amorphous form of InGaZnO₄, O atom (bonded to 3 Ga at 1.78 to 1.92 Å), quenched structure 3, no defects; LAK on r²SCAN geometries (remark: such values missed their lab check; a learned potential made the glass); ¹⁷O NMR quadrupolar coupling parameter C_Q: 4.63 MHz
sapphire (alumina), Pd substitutional on Al, N↑ − N↓ equivalent to 1 μB at q = 0 and 2 μB at q = -1; HISS (remark: such values missed their lab check); vertical emission energy for radiative electron capture at charge state 0: 3.85 eV; E_opt (vertical), electron photoionization to the conduction band from charge -1: 6.98 eV; vertical emission energy for recombination of a valence band hole with the defect in charge state -1: 2.47 eV; vertical optical transition energy for hole ionization at q = 0: 5.60 eV
Ce in place of Hf at the 180° domain wall on (010) in polar orthorhombic (Pca21) HfO2, with the tetragonal pattern reversed and the polar layers in register, which is locally Pbca, charge 0, defect at (0, 0, 0) of the non-polar parent's cell, one defect per 53 Å² of wall; LDA on r²SCAN+rVV10 geometries (remark: not checked against measurements); defect-to-DW binding energy (positive means attraction): 0.014 eV; abs(E_domain 1 − E_domain 2) of the defect: 0.000 eV
beta-silicon nitride in P6₃/m, No. 176, complex formed by a P substitutional on Si and a Si monovacancy, defect charge of -3; r2SCAN (remark: such values missed their lab check); average change in silicon 2p binding energy from its perfect-crystal value for 2 atoms 3.1 Å from the defect center (initial-state approximation): -1.00 eV; average change in nitrogen 1s binding energy from its perfect-crystal value for 2 atoms 3.1 Å from the defect center (initial-state approximation): -3.87 eV; Si 2p BE(defective) − BE(pristine), initial state only, 2-atom mean for the lower-valued of 2 kinds of site at 3.4 Å from the defect centre: -2.29 eV; Si 2p BE(defective) − BE(pristine), initial state only, single atom, higher-valued of 2 kinds of site at 3.4 Å from the defect centre: -0.97 eV; average change in silicon 2p binding energy from its perfect-crystal value for 2 atoms 4.5 Å from the defect center (initial-state approximation): -2.25 eV
free pair of neutral carbon and iodine atoms, lowest-energy state found, zero impact parameter, as a function of c.m. collision energy; scalar-relativistic MP2 (remark: not checked against measurements); internuclear separation at closest approach for E = 1 eV: 1.552 Å; internuclear separation at closest approach for E = 3 eV: 1.487 Å; internuclear separation at closest approach for E = 10 eV: 1.349 Å; internuclear separation at closest approach for E = 30 eV: 1.161 Å; internuclear separation at closest approach for E = 100 eV: 0.900 Å; internuclear separation at closest approach for E = 300 eV: 0.656 Å
an O vacancy with added 2 F near the interface of amorphous HfO2 on amorphous InGa3Zn2O8, 0.1 Å into the amorphous HfO2 from interface 2; HISS (remark: one site in one model; the defect moves or rebonds away from this site; a lower structure may be missing; not checked against measurements); E_bind(2 F) referenced to free atoms, positive for binding, at E_F = midgap of a-InGa₃Zn₂O₈: 5.73 eV; binding energy of 2 F relative to free atoms (positive = bound), with the Fermi level at the conduction band minimum of amorphous InGa₃Zn₂O₈: 9.54 eV
trigonal ditungsten carbide in P-31m, No. 162, Al diffusing by the vacancy mechanism, replacing tungsten, with a tungsten-site vacancy as its partner; RPBE on r²SCAN geometries (remark: the same calculation in r2SCAN missed its lab check); Q at fixed vacancy concentration: 2.64 eV
O-enriched TiN(001)/monoclinic HfO₂(010)/TiN(001) heterostructure (O excess of 7.5 nm⁻²), Ti atom (bonded to 5 N at 1.91 to 2.09 Å; 2.1 Å from the defect's centre; 0.4 Å into the electrode from the electrode's outer plane) at an O vacancy (1.6 Å into the monoclinic HfO2(010) from the electrode's outer plane) in a stack; LAK ΔSCF on r²SCAN geometries (remark: atoms' shifts narrowly missed their lab check; one small model of the interface; a lower structure may be missing); Ti 2p3/2 BE (vs. E_F, calibrated to one measured line): 455.27 eV; ΔE_B(Ti 2p) relative to the electrode-interior average without the defect: 0.24 eV